HSE06 gives the (100) surface of CaMnFeGe2 in I-4m2 (3.9 Å film) a density of electronic states g(E) within roughly 0.2 eV on either side of the Fermi level of 0.276 states/eV per atom, a spin polarisation in the vicinity of the Fermi level of 12.11 % and a maximum atom-resolved spin moment of 3.877 μ_B. PET-OMat-S (machine-learned potential) gives Ba2LuWO6 in Fm-3m (remark: without LO-TO splitting) a highest-frequency Γ mode without LO–TO splitting of 755 cm-1. HSE06 predicts that the (10-10) face of C14 ZrV₂ (8.9 Å thick layer) (remark: doubtful: it includes the strain energy of another functional's geometry) has a surface energy γ of 1.87 J m-2. LDA gives Ti_Hf in HfPtNiZn in F-43m, no. 216 (doped with 25% titanium) a density of electronic states g(E) within roughly 0.4 eV on either side of the Fermi level of 0.604 states/eV per atom. SG4 predicts that the (11-20) face of MgCd₄Te₅ in R3m, no. 160 (6.9 Å thick layer) has an E_vac − E_CBM of 3.55 eV. PET-OMAD-S (machine-learned potential) predicts that As_Zr× in half-Heusler ZrIrAs (48-atom supercell, referenced to the pure elements) has a formation energy of 1.90 eV. PBEsol predicts that Rb2K4Tl2SeCl7 in P1 (middle pair) has a computed max. energy gap near EF of 1.667 eV and a computed HOMO-LUMO energy gap ΔEHL of 1.667 eV. r2SCAN+SOC predicts that the (010) face of ScPtGa in Pnma, no. 62 (6.5 Å thick layer) (remark: doubtful: it includes the strain energy of another functional's geometry) has a surface energy γ of 1.71 J m-2. rVV10 gives the (0001) surface of Fe3Si in P63/mmc (8.1 Å film) a magnetic moment per atom of 1.47 μ_B/atom. OFR2 predicts that Si_Ga in BaPd₃Ga₂ in P6/mmm, no. 191 (site fraction 1/12) has a density of electronic states g(E) within roughly 0.4 eV on either side of the Fermi level of 0.379 states/eV per atom. r2SCAN gives the (11-20) face of Ta₄C₂N in R-3m, no. 166 (4.7 Å thick layer) a mean distance to the closest neighbouring atom of 2.083 Å, a geometric slab thickness excluding atomic radii of 3.128 Å and a shortest interatomic distance of 2.031 Å. PBEsol+DMFT predicts that the (100) face of TbNi₂Ge₂ in I4/mmm, no. 139 (4.0 Å thick layer) has a highest long-lived on-site d-electron moment in the paramagnetic (PM) phase of 0.054 μ_B, a largest unscreened (instantaneous) d-shell local moment of 0.988 μ_B and a m*/m_band of 1.124. r2SCAN predicts that the (100) face of CdHg₄Se₄Te in I-4m2, no. 119 (6.6 Å thick layer) has a mean distance to the closest neighbouring atom of 2.650 Å, a geometric slab thickness excluding atomic radii of 5.052 Å and a shortest interatomic distance of 2.608 Å. LDA predicts that Zr_Sc in YScAl₄ in F-43m, no. 216 (site fraction 1/8) (remark: doubtful: it includes the strain energy of another functional's geometry) has an energy of substitution of -0.09 eV. BEEF-vdW predicts that Si_Sb in Zr₅RuSb₃ in P6₃/mcm, no. 193 (site fraction 1/12) (remark: doubtful: it includes the strain energy of another functional's geometry) has an energy of substitution of -0.30 eV. r2SCAN predicts that V_S× (next to 1 S) in BaPtS₆ in P-1, no. 2 (24-atom supercell, referenced to the pure elements) has a formation energy of 0.27 eV. r2SCAN gives WV2IrO8 in Imm2 a lattice constant a of 6.527 Å, a cell length b of 6.607 Å and a lattice parameter c of 5.865 Å. HSE06 gives Cd_Pd in TiPdAu₆ in C2/m, no. 12 (site fraction 1/4) a density of electronic states g(E) within roughly 0.4 eV on either side of the Fermi level of 0.390 states/eV per atom. LDA gives ScZrFeSiGe in Cm, no. 8 a computed band gap of 0.00 eV. HSEsol predicts that the (001) face of CaAuZn₂ in Cmcm, no. 63 (10.2 Å thick layer) (remark: doubtful) has a work function of 3.85 eV. BEEF-vdW gives a neutral Hg vacancy (site 3 of 3) in Hg3Zn5S8 in Pm (32-atom cell, from the pure elements) (remark: doubtful: it includes the strain energy of another functional's geometry) a formation energy of 1.76 eV. HISS predicts that TaZn₈ in I4/mmm, no. 139 has a computed band gap of 0.00 eV. r2SCAN predicts that V_In× (site 1 of 2) in In₅Ga₃Te₈ in I4/mmm, no. 139 (32-site supercell) has an average outward displacement of the defect's nearest neighbors of 0.039 Å and a maximum displacement of a host atom from its unrelaxed position of 0.051 Å. HSE06+D3(BJ) gives P_Te (site 1 of 2) in Hf₅S₂Se₆Te₂ in P3m1, no. 156 (site fraction 1/6) (remark: doubtful: it includes the strain energy of another functional's geometry) an energy of substitution of 1.26 eV. r2SCAN gives As_P (site 5 of 5) in In₄Al₂P₅Sb in P1, no. 1 (site fraction 1/10) a lattice constant a of 4.167 Å, a cell length b of 7.211 Å, a lattice parameter c of 10.98 Å, an average bond length at the dopant site (4 nearest neighbors) of 2.580 Å and a ΔV_atom/V_atom of 0.878 %. PET-OMat-S (machine-learned potential) gives CaMg₅Zn₂ in Immm, no. 71 (remark: doubtful: it relaxed to a cell whose proportions differ from the given one's by over 8%) a bulk modulus B of 34 GPa. HSE06 gives Te_Al in rhombohedral BiAlO₃ in R3c, no. 161 (site fraction 1/8) a computed max. energy gap near EF of 1.155 eV, a computed HOMO-LUMO energy gap ΔEHL of 1.155 eV, a cell spin magnetic moment of 1 μ_B and a maximum atom-resolved spin moment of 0.174 μ_B. B3LYP gives As substituting for Ti in tetragonal PbTiO3 in P4mm (1 in 8) (remark: doubtful: it relaxed to a cell whose proportions differ from the given one's by over 8%) a computed max. energy gap near EF of 1.743 eV, a computed HOMO-LUMO energy gap ΔEHL of 1.743 eV, a cell spin magnetic moment of 1 μ_B and a maximum atom-resolved spin moment of 0.153 μ_B. r2SCAN+D3(BJ)-ATM+SOC predicts that the (100) surface of Zr3Nb2N5 in C2/m (4.6 Å film) (remark: doubtful: it includes the strain energy of another functional's geometry) has a surface energy γ of 2.80 J m-2. optB88-vdW gives Ca₂MgCu₂ in P-3m1, no. 164 a density of electronic states g(E) within roughly 0.4 eV on either side of the Fermi level of 0.664 states/eV per atom. r2SCAN predicts that Hᵢ× in BaYZn₂Ge₂ in P6₃/mmc, no. 194 (36-site supercell) has a maximum displacement of a host atom from its unrelaxed position of 0.252 Å. PBEsol gives the (100) surface of GaAl4Sb5 in I-4m2 (4.4 Å film) an E_vac − E_CBM of 3.94 eV.